DFT results

Formula, Symmetry, Case, Theory, Result
CaMgHf2O6, Pmc21, -, r²SCAN, shear modulus 85 GPa; Young's modulus 218 GPa
FePSe, "P2_1/c, no. 14", -, r²SCAN, theoretical band gap 0.29 eV
CsPt4, "P6_3/mmc, no. 194", -, r²SCAN, magnetic moment 0.00 μB per atom
Ge3Hf4, "I-43d, no. 220", -, r²SCAN, formation energy -0.69 eV per atom
Li2Cu2SiTe3Se, Cm, -, r²SCAN, volume 23.3 Å³ per atom
zirconium silicon telluride(001), "P4/nmm, no. 129", -, r²SCAN+rVV10, surface energy 0.24 J/m²
CoGeNi, "P6_3/mmc, no. 194", -, r²SCAN, volume 11.5 Å³ per atom
Cu3In3Ni2Pd4(118), "I4/mmm, no. 139", non-spin-polarized, r²SCAN, surface energy 1.43 J/m²